Simulation summary

With r²SCAN+rVV10, we obtain for orthorhombic ZnBeTe2 in Pmc2_1, no. 26 a bulk modulus K of 56 GPa.